compound, symmetry, case, theory, remark, result
two-layer pseudowollastonite (calcium metasilicate), -, "boron replacing silicon (site 1 of 2), 1 out of 6", DFT-HSE06, -, substitutional energy 3.5 eV
Hg₂Cd₂S₃Te, "Pm, monoclinic", "gallium replacing mercury (next to 3 S and 1 Te), 1 out of 8", DFT-PBEsol, -, calculated energy separation between the highest filled and lowest empty states 0.000 eV
BeZn2S3, Imm2, "(010) surface, 5.5 Å film", DFT-HSE06, -, calculated Eg (direct) 3.788 eV
Al₄InAs₄Sb, "R3m, rhombohedral", -, r2SCAN+SOC, -, effective mass of electrons 0.11 m_e
WGe₂ (tungsten digermanide), "I4/mmm, tetragonal", "copper replacing germanium, 1 out of 18", DFT-HSE06, doubtful: it includes the strain energy of another functional's geometry, substitutional energy 0.8 eV
PtRb₂As₂, "C2/c, monoclinic", "neutral interstitial platinum, 30-atom supercell", DFT-HSE06, -, maximum host-atom displacement 0.446 Å
WB (tungsten monoboride), "C2/c, monoclinic", -, DFT-r2SCAN, -, average DOS within approximately ±0.4 eV of the Fermi level 0.354 states/eV per atom
Cu₂RhTi, "I4/mmm, tetragonal", "scandium replacing titanium, 1 out of 9", DFT-r2SCAN, -, substitutional energy -0.4 eV